Relaxed structures from a DFT study of Nb on W's site in free-standing monolayer WS2 (2H) under 2% biaxial compression

They can include metastable forms and reference structures, such as a clean host or a free molecule. Learned potentials proposed many of the starting structures, and made any amorphous part.

A slab (NbS72W35, charge +1), relaxed in HSE06:
108
Lattice="18.5744 0 0 -9.2872 16.0859 0 0 0 19" pbc="T T F"
S 0.002 1.831 7.895
S 3.104 1.787 7.921
S 6.192 1.788 7.921
S 9.288 1.791 7.918
S 12.383 1.787 7.921
S 15.471 1.789 7.919
S -1.549 4.475 7.923
S 1.55 4.477 7.922
S 4.647 4.476 7.917
S 7.743 4.468 7.918
S 10.832 4.469 7.918
S 13.929 4.476 7.917
S 6.189 7.148 7.918
S 12.386 7.147 7.918
S -3.097 7.152 7.918
S 0.001 7.158 7.915
S 3.098 7.151 7.918
S 9.288 7.152 7.92
S -4.64 9.831 7.92
S -1.543 9.829 7.917
S 1.544 9.83 7.917
S 4.642 9.831 7.92
S 7.742 9.827 7.918
S 10.833 9.828 7.919
S -6.172 12.497 7.909
S -3.093 12.509 7.92
S 0.001 12.513 7.918
S 3.093 12.508 7.919
S 6.173 12.498 7.909
S 9.289 12.521 7.932
S -7.711 15.171 7.909
S -4.63 15.193 7.918
S -1.541 15.19 7.916
S 1.541 15.19 7.916
S 4.633 15.194 7.92
S 7.711 15.169 7.908
Nb 0 0.025 9.5
W 3.111 0 9.5
W 9.287 0.003 9.5
W 15.469 0.003 9.5
W 1.556 2.685 9.5
W 4.644 2.692 9.5
W 7.74 2.681 9.5
W 10.836 2.682 9.5
W 13.93 2.691 9.5
W 17.018 2.681 9.5
W -3.098 5.369 9.5
W 0.001 5.379 9.5
W 3.1 5.367 9.5
W 6.196 5.362 9.5
W 9.287 5.365 9.5
W 12.379 5.361 9.5
W -4.643 8.045 9.5
W -1.548 8.043 9.5
W 1.549 8.045 9.5
W 4.643 8.045 9.5
W 7.735 8.041 9.5
W 10.841 8.041 9.5
W -3.087 10.72 9.5
W 0 10.727 9.5
W 3.089 10.72 9.5
W 6.194 10.721 9.5
W 9.286 10.726 9.5
W 12.383 10.721 9.5
W -7.698 13.384 9.5
W -4.642 13.404 9.5
W -1.546 13.404 9.5
W 1.548 13.405 9.5
W 4.641 13.402 9.5
W 7.7 13.385 9.5
W -3.082 16.081 9.5
W 3.083 16.081 9.5
S 0.002 1.831 11.105
S 3.104 1.787 11.079
S 6.192 1.788 11.079
S 9.288 1.791 11.082
S 12.383 1.787 11.079
S 15.471 1.789 11.081
S -1.549 4.475 11.077
S 1.549 4.477 11.079
S 4.647 4.476 11.084
S 7.743 4.468 11.082
S 10.832 4.468 11.082
S 13.929 4.476 11.083
S 6.189 7.148 11.082
S 12.386 7.147 11.082
S -3.097 7.152 11.082
S 0.001 7.158 11.085
S 3.098 7.151 11.082
S 9.288 7.152 11.08
S -4.64 9.831 11.08
S -1.543 9.829 11.083
S 1.544 9.83 11.083
S 4.642 9.831 11.08
S 7.742 9.827 11.081
S 10.833 9.827 11.081
S -6.172 12.497 11.091
S -3.093 12.509 11.08
S 0.001 12.513 11.082
S 3.093 12.508 11.081
S 6.173 12.498 11.091
S 9.289 12.521 11.068
S -7.711 15.171 11.091
S -4.63 15.193 11.082
S -1.54 15.189 11.084
S 1.541 15.19 11.084
S 4.633 15.194 11.08
S 7.711 15.169 11.092
